Simulation summary

Formula  System  Functional  Remark  Result
GaAs:B (F-43m, [B] = 1.4×10²¹ cm⁻³, 6.25% of the Ga sublattice)  periodic array of neutral dopants, at the undoped r2SCAN lattice, no spin-orbit coupling  r2SCAN  not checked against measurements  energy of the L valley above the CBM (undoped) 0.411 eV; conduction valley shift (E$_L$ − E$_c$)_doped − (E$_L$ − E$_c$)_undoped 0.041 eV
SiGe (F-43m) with B replacing 3.7% of the Ge atoms (8.7×10²⁰ cm⁻³)  ordered alloy, periodic array of neutral dopants, at the undoped r2SCAN lattice, no spin-orbit coupling  TASK on r2SCAN geometries  not checked against measurements  energy of the L valley above the CBM (undoped) 0.541 eV; conduction valley shift (E$_L$ − E$_c$)_doped − (E$_L$ − E$_c$)_undoped -0.022 eV
SiGe (F-43m) with C replacing 1.56% of the Si atoms (3.7×10²⁰ cm⁻³)  ordered alloy, periodic array of neutral dopants, at the undoped r2SCAN lattice, no spin-orbit coupling  TASK on r2SCAN geometries  not checked against measurements  energy of the L valley above the CBM (undoped) 0.541 eV; conduction valley shift (E$_L$ − E$_c$)_doped − (E$_L$ − E$_c$)_undoped 0.053 eV
SiGe (F-43m) with Bi replacing 3.7% of the Si atoms (8.7×10²⁰ cm⁻³)  ordered alloy, periodic array of neutral dopants, at the undoped r2SCAN lattice, no spin-orbit coupling  r2SCAN  not checked against measurements  energy of the L valley above the CBM (undoped) 0.421 eV; conduction valley shift (E$_L$ − E$_c$)_doped − (E$_L$ − E$_c$)_undoped -0.017 eV
SiGe (F-43m) with Bi replacing 3.12% of the Ge atoms (7.3×10²⁰ cm⁻³)  ordered alloy, periodic array of neutral dopants, at the undoped r2SCAN lattice, no spin-orbit coupling  TASK on r2SCAN geometries  not checked against measurements  energy of the L valley above the CBM (undoped) 0.541 eV; conduction valley shift (E$_L$ − E$_c$)_doped − (E$_L$ − E$_c$)_undoped 0.060 eV
SiGe (F-43m) with P on 0.926% of the Si sites (2.2×10²⁰ cm⁻³)  ordered alloy, periodic array of neutral dopants, at the undoped r2SCAN lattice, no spin-orbit coupling  LAK on r2SCAN geometries  not checked against measurements  energy of the L valley above the CBM (undoped) 0.451 eV
SiGe (F-43m) with P replacing 3.12% of the Si atoms (7.3×10²⁰ cm⁻³)  ordered alloy, periodic array of neutral dopants, at the undoped r2SCAN lattice, no spin-orbit coupling  TASK on r2SCAN geometries  not checked against measurements  energy of the L valley above the CBM (undoped) 0.541 eV; conduction valley shift (E$_L$ − E$_c$)_doped − (E$_L$ − E$_c$)_undoped -0.021 eV
GaAs (F-43m) with Cd on 6.25% of the Ga sites (1.4×10²¹ cm⁻³)  periodic array of neutral dopants, at the undoped r2SCAN lattice, no spin-orbit coupling  TASK on r2SCAN geometries  not checked against measurements  energy of the L valley above the CBM (undoped) 0.340 eV; conduction valley shift (E$_L$ − E$_c$)_doped − (E$_L$ − E$_c$)_undoped -0.006 eV
SiGe (F-43m) with C on 1.56% of the Ge sites (3.7×10²⁰ cm⁻³)  ordered alloy, periodic array of neutral dopants, at the undoped r2SCAN lattice, no spin-orbit coupling  TASK on r2SCAN geometries  not checked against measurements  energy of the L valley above the CBM (undoped) 0.541 eV; conduction valley shift (E$_L$ − E$_c$)_doped − (E$_L$ − E$_c$)_undoped 0.048 eV
SiGe (F-43m) with Ga replacing 3.7% of the Ge atoms (8.7×10²⁰ cm⁻³)  ordered alloy, periodic array of neutral dopants, at the undoped r2SCAN lattice, no spin-orbit coupling  TASK on r2SCAN geometries  not checked against measurements  energy of the L valley above the CBM (undoped) 0.541 eV; conduction valley shift (E$_L$ − E$_c$)_doped − (E$_L$ − E$_c$)_undoped 0.006 eV
GaAs (F-43m) with C on 3.12% of the Ga sites (6.9×10²⁰ cm⁻³)  periodic array of neutral dopants, at the undoped r2SCAN lattice, no spin-orbit coupling  TASK on r2SCAN geometries  not checked against measurements  energy of the L valley above the CBM (undoped) 0.337 eV
GaAs (F-43m) with Be replacing 1.56% of the Ga atoms (3.4×10²⁰ cm⁻³)  periodic array of neutral dopants, at the undoped r2SCAN lattice, no spin-orbit coupling  TASK on r2SCAN geometries  not checked against measurements  energy of the L valley above the CBM (undoped) 0.338 eV; conduction valley shift (E$_L$ − E$_c$)_doped − (E$_L$ − E$_c$)_undoped -0.011 eV
GaAs:N (F-43m, [N] = 1.4×10²¹ cm⁻³, 6.25% of the As sublattice)  periodic array of neutral dopants, at the undoped r2SCAN lattice, no spin-orbit coupling  HSE06 on r2SCAN geometries  not checked against measurements  energy of the L valley above the CBM (undoped) 0.414 eV
GaAs (F-43m) with Ge on 6.25% of the As sites (1.4×10²¹ cm⁻³)  periodic array of neutral dopants, at the undoped r2SCAN lattice, no spin-orbit coupling  HSE06 on r2SCAN geometries  not checked against measurements  energy of the L valley above the CBM (undoped) 0.414 eV; conduction valley shift (E$_L$ − E$_c$)_doped − (E$_L$ − E$_c$)_undoped -0.046 eV
SiGe (F-43m) with C replacing 0.926% of the Si atoms (2.2×10²⁰ cm⁻³)  ordered alloy, periodic array of neutral dopants, at the undoped r2SCAN lattice, no spin-orbit coupling  TASK on r2SCAN geometries  not checked against measurements  energy of the L valley above the CBM (undoped) 0.541 eV
GaAs (F-43m) with O on 3.12% of the As sites (6.9×10²⁰ cm⁻³)  periodic array of neutral dopants, at the undoped r2SCAN lattice, no spin-orbit coupling  TASK on r2SCAN geometries  not checked against measurements; its carriers are neither clearly free nor bound  energy of the L valley above the CBM (undoped) 0.337 eV
SiGe (F-43m) with Ga on 1.56% of the Si sites (3.7×10²⁰ cm⁻³)  ordered alloy, periodic array of neutral dopants, at the undoped r2SCAN lattice, no spin-orbit coupling  TASK on r2SCAN geometries  not checked against measurements  energy of the L valley above the CBM (undoped) 0.541 eV; conduction valley shift (E$_L$ − E$_c$)_doped − (E$_L$ − E$_c$)_undoped -0.005 eV
SiGe:Ga (F-43m, [Ga] = 1.5×10²¹ cm⁻³, 6.25% of the Ge sublattice)  ordered alloy, periodic array of neutral dopants, at the undoped r2SCAN lattice, no spin-orbit coupling  HSE06 on r2SCAN geometries  not checked against measurements  energy of the L valley above the CBM (undoped) 0.426 eV; conduction valley shift (E$_L$ − E$_c$)_doped − (E$_L$ − E$_c$)_undoped 0.033 eV
GaAs:Si (F-43m, [Si] = 1.4×10²¹ cm⁻³, 6.25% of the Ga sublattice)  periodic array of neutral dopants, at the undoped r2SCAN lattice, no spin-orbit coupling  r2SCAN  not checked against measurements  energy of the L valley above the CBM (undoped) 0.411 eV; conduction valley shift (E$_L$ − E$_c$)_doped − (E$_L$ − E$_c$)_undoped -0.003 eV